According to r2SCAN+rVV10, trigonal Hg3GeTe2F6 (space group P-3m1, #164) has a conduction-band effective mass of 0.53 m₀.